We ran PBEsol (partly with r2SCAN force constants) + T-matrix and Boltzmann transport on an iridium atom occupying a gallium lattice site in alpha-gallium(III) nitride (defect charge +2, conc. 1E20 cm-3, w/o free-carrier scattering, directional avg.) (remark: the same calculation in r2SCAN missed its lab check on dopants that give free carriers; the defect's scattering is probably a little low; from a small supercell, whose images affect the defect strongly) and found that its lattice thermal conductivity at 300 K (free paths limited by boundaries to 20 nm) is 14.7 W/(m K), its lattice thermal conductivity at 300 K (free paths limited by boundaries to 100 nm) is 28.6 W/(m K) and its lattice thermal conductivity at 300 K (free paths limited by boundaries to 1000 nm) is 45.9 W/(m K).
When a zinc atom occupying a carbon lattice site in 4H-silicon carbide (4H crystal, h site of the C sublattice, uncharged defects, spin 2S = 2, n_def = 1×10²⁰ cm⁻³, mean over all directions) is calculated with PBEsol (partly with r2SCAN force constants) + T-matrix and Boltzmann transport (remark: the same calculation in r2SCAN missed its lab check; leaves out scattering by the defect's spin or reorientation; may not be converged in the phonon mesh; from a small supercell, whose images affect the defect strongly; sensitive to a small gap between the defect's levels), the lattice thermal conductivity at 300 K (free paths limited by boundaries to 20 nm) is 21.1 W/(m K), the lattice thermal conductivity at 300 K (free paths limited by boundaries to 100 nm) is 38.3 W/(m K) and the lattice thermal conductivity at 300 K (free paths limited by boundaries to 1000 nm) is 57.0 W/(m K).
We ran r2SCAN + T-matrix and Boltzmann transport on an iron atom occupying an indium lattice site in indium gallium zinc oxide (R3m, rhombohedral) (ordered model, q = +2, spin moment 3 μB, without phonon-carrier scattering, n_def = 1×10²⁰ cm⁻³) (remark: this method missed its lab check on dopants that give free carriers; the defect's scattering is probably a little low; leaves out scattering by the defect's spin or reorientation; the change in the bonds probably reaches beyond the atoms calculated; the real, disordered material conducts heat much less well) and found that its lattice thermal conductivity at 300 K (perpendicular to c) is 21.5 W/(m K) and its lattice thermal conductivity at 300 K (along c) is 17.0 W/(m K).
We ran r2SCAN + T-matrix and Boltzmann transport on an arsenic atom occupying an aluminum lattice site in 2H-aluminum nitride (defect charge +2, conc. 1E20 cm-3, w/o free-carrier scattering, directional avg.) (remark: this method missed its lab check on dopants that give free carriers) and found that its lattice thermal conductivity at 300 K (with only the defect's mass change) is 184 W/(m K).
When Cr on Mg's site in MgO (Fm-3m) (charge +1, 3 unpaired electrons, no free-carrier scattering, 1e20 defects/cm³) is calculated with PBEsol (partly with r2SCAN force constants) + T-matrix and Boltzmann transport (remark: the same calculation in r2SCAN missed its lab check on dopants that give free carriers; the defect's scattering is probably a little low; leaves out scattering by the defect's spin or reorientation), the lattice thermal conductivity at 300 K (with only the defect's force-constant change) is 50.4 W/(m K).
We ran r2SCAN + T-matrix and Boltzmann transport on a boron atom occupying an indium lattice site in zincblende indium(III) arsenide (electrically neutral) (remark: this method missed its lab check; the host's gap nearly or wholly closes in this functional) and found that its lattice thermal conductivity at 300 K (1e17 defects/cm³) is 24.2 W/(m K), its lattice thermal conductivity at 300 K (1e18 defects/cm³) is 24.0 W/(m K), its lattice thermal conductivity at 300 K (1e19 defects/cm³) is 22.2 W/(m K), its lattice thermal conductivity at 300 K (1e20 defects/cm³) is 15.1 W/(m K) and its lattice thermal conductivity at 300 K (1e21 defects/cm³) is 6.60 W/(m K).
We ran PBEsol (partly with r2SCAN force constants) + T-matrix and Boltzmann transport on In on Sn's site in rutile SnO2 (P42/mnm) (charge -1, no free-carrier scattering, 1e20 defects/cm³, averaged over directions) (remark: the same calculation in r2SCAN missed its lab check on dopants that give free carriers; the defect's scattering is probably a little low) and found that its lattice thermal conductivity at 300 K (with only the defect's force-constant change) is 35.9 W/(m K).
We ran PBEsol (partly with r2SCAN force constants) + T-matrix and Boltzmann transport on a zirconium atom occupying a gallium lattice site in zincblende gallium(III) phosphide (defect charge +1, concentration 1e20 cm⁻³, carrier-phonon scattering not included) (remark: the same calculation in r2SCAN missed its lab check on dopants that give free carriers; from a small supercell, whose images affect the defect strongly) and found that its lattice thermal conductivity at 300 K (with only the defect's mass change) is 80.9 W/(m K).
When an antimony atom occupying a gallium lattice site in beta-gallium(III) oxide (Ga(oct) site, charge state 0, [defect] = 1 × 10²⁰ cm⁻³, directional average) is calculated with PBEsol (partly with r2SCAN force constants) + T-matrix and Boltzmann transport (remark: the same calculation in r2SCAN missed its lab check), the lattice thermal conductivity at 300 K (free paths limited by boundaries to 20 nm) is 4.92 W/(m K), the lattice thermal conductivity at 300 K (free paths limited by boundaries to 100 nm) is 7.29 W/(m K) and the lattice thermal conductivity at 300 K (free paths limited by boundaries to 1000 nm) is 10.3 W/(m K).
When a germanium atom occupying a beryllium lattice site in wurtzite beryllia (defect charge +2, conc. 1E20 cm-3, w/o free-carrier scattering, directional avg.) is calculated with PBEsol (partly with r2SCAN force constants) + T-matrix and Boltzmann transport (remark: the same calculation in r2SCAN missed its lab check on dopants that give free carriers; the defect's scattering is probably a little low), the lattice thermal conductivity at 300 K (free paths limited by boundaries to 20 nm) is 42.3 W/(m K), the lattice thermal conductivity at 300 K (free paths limited by boundaries to 100 nm) is 86.1 W/(m K) and the lattice thermal conductivity at 300 K (free paths limited by boundaries to 1000 nm) is 126 W/(m K).
When an antimony atom occupying an aluminum lattice site in zincblende aluminum arsenide (defect charge +2, concentration 1e20 cm⁻³, carrier-phonon scattering not included) is calculated with HSE06 (partly with r2SCAN force constants) + T-matrix and Boltzmann transport (remark: the same calculation in r2SCAN missed its lab check on dopants that give free carriers; the defect's scattering is probably a little low; from a small supercell, whose images affect the defect strongly), the lattice thermal conductivity at 300 K (free paths limited by boundaries to 20 nm) is 7.00 W/(m K), the lattice thermal conductivity at 300 K (free paths limited by boundaries to 100 nm) is 14.4 W/(m K) and the lattice thermal conductivity at 300 K (free paths limited by boundaries to 1000 nm) is 24.5 W/(m K).
When Sn on In's site in bixbyite In2O3 (Ia-3) (S6-symmetric In site, charge +1, no free-carrier scattering, 1e20 defects/cm³) is calculated with HSE06 (partly with r2SCAN force constants) + T-matrix and Boltzmann transport (remark: the same calculation in r2SCAN missed its lab check on dopants that give free carriers; the defect's scattering is probably a little low), the lattice thermal conductivity at 300 K (with only the defect's force-constant change) is 12.6 W/(m K).
When interstitial Al in C (Fd-3m) (charge -1, no free-carrier scattering, 1e20 defects/cm³) is calculated with PBEsol (partly with r2SCAN force constants) + T-matrix and Boltzmann transport (remark: the same calculation in r2SCAN missed its lab check on dopants that give free carriers; from a small supercell, whose images affect the defect strongly), the lattice thermal conductivity at 300 K (with only the defect's force-constant change, as if it had no mass) is 593 W/(m K).
We ran PBEsol (partly with r2SCAN force constants) + T-matrix and Boltzmann transport on a sodium atom occupying an aluminum lattice site in alpha-aluminum oxide (defect charge -2, concentration 1e20 cm⁻³, carrier-phonon scattering not included) (remark: the same calculation in r2SCAN missed its lab check on dopants that give free carriers; the defect's scattering is probably a little low) and found that its lattice thermal conductivity at 300 K (perpendicular to c) is 31.3 W/(m K) and its lattice thermal conductivity at 300 K (along c) is 31.5 W/(m K).
When a phosphorus atom occupying an arsenic lattice site in cubic boron arsenide (electrically neutral) is calculated with HSE06 (partly with r2SCAN force constants) + T-matrix and Boltzmann transport (remark: the same calculation in r2SCAN missed its lab check), the lattice thermal conductivity at 300 K (1e17 defects/cm³) is 1610 W/(m K), the lattice thermal conductivity at 300 K (1e18 defects/cm³) is 1460 W/(m K), the lattice thermal conductivity at 300 K (1e19 defects/cm³) is 844 W/(m K), the lattice thermal conductivity at 300 K (1e20 defects/cm³) is 277 W/(m K) and the lattice thermal conductivity at 300 K (1e21 defects/cm³) is 102 W/(m K).
When a gallium atom occupying an aluminum lattice site in cubic aluminium phosphide (defect conc. 1E20/cm³, charge 0) is calculated with PBEsol (partly with r2SCAN force constants) + T-matrix and Boltzmann transport (remark: the same calculation in r2SCAN missed its lab check), the lattice thermal conductivity at 300 K (with only the defect's mass change) is 53.7 W/(m K) and the lattice thermal conductivity at 300 K (with only the defect's force-constant change) is 81.8 W/(m K).